Calculated properties

Crystal; Case; Method; Remark; Result
a-SiO2 with a surface OH coverage of 4.1 per nm²; "reaction [C4H11O2Si]* + Mo(CO)6 → [C4H11O2Si]Mo(CO)5* + CO at a full inhibitor layer of butyltrihydroxysilane (bound by Si(nBu)(OH)3 + H* → SiC4H11O2* + H2O; 2.8 per nm²), less one molecule per cell,, 1.45 nm² slab cell, gas phase at 10 Pa"; transition-state theory on HSE06-D3(BJ)//r2SCAN+rVV10; "not checked against measurements; one patch of a glass that a learned potential made; the slab has a lower form; with estimated vibrations"; "Arrhenius activation energy of the reaction from the adsorbed state (250 °C) 1.40 eV; log10 of the rate constant of the reaction from the adsorbed state in s⁻¹ (250 °C) -0.9; log10 of the reverse rate constant in s⁻¹ (250 °C) 7.8; log10 of the reaction probability per collision (250 °C) -10.2"
amorphous InGaZnO4; "O atom (of a hydroxyl; neighbours Zn at 1.99 Å (which has 4 O), Zn at 2.04 Å (6 O), In at 2.15 Å (6 O); H at 1.007 Å; 1.01 Å from the defect) at interstitial H (charge +1; as a hydroxyl; nearest metals Zn at 2.3 Å, Zn at 2.3 Å, Zn at 2.6 Å, Zn at 2.6 Å and In at 2.8 Å), 1 eV broadening, energy scale calibrated to ZnO's measured peak"; r2SCAN with a full core hole; "such values missed their lab check; a learned potential made the glass"; peak energy of the O K-edge absorption (5th of 5 peaks) 546.0 eV